Simulation summary

Q: What does N12 give for Pd₆InSb (P4/mmm)?
A: The formation energy is -0.52 eV per atom.

Q: What does r2SCAN+D3(BJ) give for C₆H₁₂CuN₂O₈ (P-1)?
A: The formation energy is -0.61 eV per atom.

Q: What does DFT (LDA) give for La3PdNi2 (P4/mmm) (remark: doubtful: it includes the strain energy of another functional's geometry)?
A: The formation energy is -0.33 eV per atom.

Q: What does DFT (PBEsol) give for VCrFe₄ (F-43m) (remark: doubtful)?
A: The formation energy is 0.02 eV per atom.

Q: What does hybrid DFT (HSE06) give for ordered AgAl₀.₅Ga₀.₅Te₂ (Pc)?
A: The formation energy is -0.45 eV per atom.

Q: What does DFT (LDA) give for In₄Al₂NAs₅ (P3m1) (remark: doubtful: it includes the strain energy of another functional's geometry)?
A: The formation energy is -0.22 eV per atom.

Q: What does PET-OMat-S (machine-learned potential) give for MnWCo3 (Cc)?
A: The formation energy is 0.09 eV per atom.

Q: What does DFT (LDA) give for GeSnO3 (R3m)?
A: The formation energy is -1.64 eV per atom.

Task: estimate the hybrid DFT (HSE06) result for HfMo₂Si₃C₆ (P3m1) (remark: doubtful: it includes the strain energy of another functional's geometry).
Answer: formation energy 0.18 eV per atom

Q: What does DFT (r2SCAN) give for TiSnO4 (I-4m2)?
A: The formation energy is -2.56 eV per atom.

Task: estimate the TM result for BaPd₂Cd (Pmmn) (remark: doubtful: it includes the strain energy of another functional's geometry).
Answer: formation energy -0.40 eV per atom

Task: estimate the PET-OMAD-S (machine-learned potential) result for CaAu₂Se₂ (P-3m1).
Answer: formation energy -0.62 eV per atom